Task: estimate the transition-state theory with Eckart tunneling on r2SCAN-D4//ωB97X-D3(BJ) result for the gas-phase insertion SiH2I2 + GeH2 → GeH3SiHI2 (remark: the same calculation in ωB97M-V missed its lab check on rates; part of the path wasn't followed, so the barrier may be higher; overstated, as the saddle lies below the reactants; may be far slower at low pressure).
Answer: log10 of the rate constant in cm³ molecule⁻¹ s⁻¹ (100 °C, high-pressure limit) -9.6, log10 of the rate constant in cm³ molecule⁻¹ s⁻¹ (200 °C, high-pressure limit) -9.8, log10 of the rate constant in cm³ molecule⁻¹ s⁻¹ (300 °C, high-pressure limit) -10.3 and log10 of the rate constant in cm³ molecule⁻¹ s⁻¹ (400 °C, high-pressure limit) -10.7

Q: What does r2SCAN+rVV10//rev-vdW-DF2 give for Si$_3$H$_8$(ads) → SiH$_3$SiHSiH$_3$(ads) + H(ads) on tetragonal WSi$_2$(112) (Si termination, Si precoverage 9.6 nm⁻²) (surface cell area 1.24 nm²) (remark: the same calculation in rev-vdW-DF2 missed its lab check on clean surfaces' barriers)?
A: The activation barrier from the adsorbed reactant is 0.32 eV and the energy of the transition state relative to the gas-phase reactant is -0.42 eV.

Task: estimate the hybrid DFT (HSE06) result for substitutional cobalt on the aluminum site in wurtzite AlN (spin-polarized, total moment 5 μB at charge state +1 and 4 μB at charge state 0).
Answer: mass-weighted displacement ΔQ between the charge states (+1/0) 0.68 amu^½ Å and largest displacement of an atom between the charge states (+1/0) 0.06 Å

Q: What does r2SCAN molecular dynamics give for one impact of a neutral 50 eV Ar atom on α-cristobalite SiO2(101) with 4.9 single silanols per nm² (incident along the normal, aimed at a point 0.1 Å from the highest Si atom, on a line that passes 0.87 Å from O at the top and 1.68 Å from H 0.1 Å above the top, slab at 0 K, depths below the host's highest atom, negative above it) (remark: one trajectory, not a mean)?
A: The kinetic energy of the projectile (at 27.4 fs) is 11.58 eV, the kinetic energy of the projectile (at 37 fs) is 3.19 eV, the kinetic energy of the projectile (at 65.1 fs) is 4.49 eV, the kinetic energy of the projectile (at 91.9 fs) is 4.32 eV, the kinetic energy of the projectile (at 133.4 fs) is 4.27 eV and the kinetic energy of the projectile (at 161 fs) is 4.32 eV.

Q: What does ωB97M-V/C-PCM//B3LYP-D4 give for the aqueous cleavage of the B-O bond of BF2-OSi(OH)3 (a cluster model of borosilicate glass) by HF with H3PO4 (3 further explicit waters, etchant at 1 mol/L, its parts already together, associative path) (remark: this method missed its lab check)?
A: The Gibbs energy of the reactant complex relative to the separated reactants (25 °C) is 27.7 kJ/mol, the Gibbs energy of the first intermediate relative to the separated reactants (adduct, 25 °C) is -35.1 kJ/mol, the Gibbs energy of the second intermediate relative to the separated reactants (adduct, 25 °C) is -14.4 kJ/mol and the Gibbs energy of the product complex relative to the separated reactants (25 °C) is -26.3 kJ/mol.

Task: estimate the r2SCAN+rVV10 result for the reaction 1/2 F2(g) → F(surface) on initially clean Ru(10-10) after adsorption of 6.5 F atoms per nm² (0.92 nm² surface cell) (remark: this method missed its lab check; its electronic state is in doubt; r2SCAN+rVV10's magnetism here may be an artefact).
Answer: mean reaction energy (from zero up to this coverage) -3.47 eV and mean reaction energy (from 4.4 per nm² up to this coverage) -3.28 eV

Task: estimate the DFT (r2SCAN) result for an O atom (bonded to 4 In at 2.15 to 2.26 Å) in a-In-Zn-O (cation ratio In:Zn = 5:1) (undefected host, quenched structure no. 6) (remark: such values missed their lab check; a learned potential made the glass).
Answer: quadrupole coupling C_Q of ¹⁷O 2.36 MHz and field-gradient asymmetry η 0.54

Task: estimate the binary-encounter-Bethe (BEB) theory on G0W0 levels//ωB97X-D3(BJ) result for gaseous RuH2(CO) (name: carbonyldihydridoruthenium) (remark: not checked against measurements).
Answer: peak total electron-impact ionization cross section 11.0 Å² and electron energy at the peak of the ionization cross section 75 eV